First-principles data

Q: What does PBEsol give for a single Ru adatom on 4H-SiC(0001), with one H on each top Si atom (including any reaction with the surface) (remark: the same calculation in r2SCAN+rVV10 missed its lab check; it reacts with the surface, and a lower structure may well be missing)?
A: The atomic binding energy to the surface, referenced to the atom in vacuum (positive if bound) is 4.18 eV.

Task: estimate the rev-vdW-DF2 result for a single Ta adatom on α-cristobalite SiO2(101) with 4.9 F per nm² (unreacted with the surface) (remark: the same calculation in r2SCAN+rVV10 missed its lab check; rests on an intact structure that is metastable against reacting with the surface).
Answer: atomic binding energy to the surface, referenced to the atom in vacuum (positive if bound) 0.18 eV

Task: estimate the PBEsol result for a single Ag atom adsorbed on Al(111) (unreacted with the surface) (remark: the same calculation in r2SCAN+rVV10 missed its lab check).
Answer: atomic binding energy to the surface, referenced to the atom in vacuum (positive if bound) 2.50 eV

Task: estimate the PBEsol result for a single Mo adatom on unpassivated Ti-terminated TiN(111) (unreacted with the surface) (remark: the same calculation in r2SCAN+rVV10 missed its lab check; includes a change of the slab's own moment; the program warned about an electronic state; the slab's magnetism may be an artefact).
Answer: atomic binding energy to the surface, referenced to the atom in vacuum (positive if bound) 5.06 eV